DFT results

Zr4NiPd in I422 was studied in EAM (force field), where its cell volume per atom equals 19.7 Å3/atom. InGa2B2P5 in R3m was studied in r2SCAN, where its cell volume per atom equals 17.7 Å3/atom. Within optB88-vdW, RuNiSi2 in P4mm, tetragonal is found to have an electronic DOS in a window of about ±0.2 eV centered on the Fermi energy of 0.481 states/eV per atom and a mean Fermi speed of 2.523 10⁵ m/s. P8Se3S in P1 was studied in r²SCAN+D4+SOC (remark: doubtful: it includes the strain energy of another functional's geometry), where its formation enthalpy equals -0.01 eV/atom. Within HISS+SOC, D022 TaAl3 in I4/mmm, tetragonal (+2% biaxial strain in the (001) plane) is found to have a lowest zone-center optical phonon frequency (negative if imaginary) of 166.4 1/cm. Zr2PdAs3 in P-4m2 was studied in BEEF-vdW, where its cell volume per atom equals 19.3 Å3/atom. Within optB86b-vdW, L12 PtPd3 (-2% biaxial strain in the (001) plane) (remark: without LO-TO splitting) is found to have a highest-frequency Γ mode without LO–TO splitting of 228 1/cm. Within r2SCAN, KAgZrF6 in P312 (remark: without LO-TO splitting) is found to have a highest-frequency Γ mode without LO–TO splitting of 565 1/cm.